When the CHCHCHCHC* → CHCHCH* + CHC* step on the Si-terminated PtSi(011) surface, indexed with b < a < c is calculated with harmonic transition-state theory on r²SCAN+rVV10//rev-vdW-DF2 (remark: the same calculation in rev-vdW-DF2 missed its lab check on barriers), the log10(k_rev/s⁻¹) at 300 °C, per site at unit coverages is 0.9.

We ran r²SCAN on an O atom (bonded to 1 Ga and 3 Zn; 3.89 Å from the defect) at interstitial H (charge -1; as a hydroxyl; nearest metals Zn at 2.2 Å, Ga at 2.3 Å, Zn at 2.5 Å, Zn at 2.6 Å and Zn at 2.7 Å) in a-Ga-Zn-O (cation ratio Ga:Zn = 1:5) (remark: not checked against measurements; a learned potential made the glass; metals trap two of the electrons, and in HSE06 such forms are almost never as stable as charge +1; includes a lasting rearrangement of the glass; without the cell's charged background, about 0.2 eV higher per unit of positive charge; with the core hole its sign may differ) and found that its initial-state O 1s core-level binding energy shift relative to the O average in the defect-free film is 0.39 eV and its initial-state O 1s core-level binding energy shift relative to the same atom in the defect-free structure is 0.01 eV.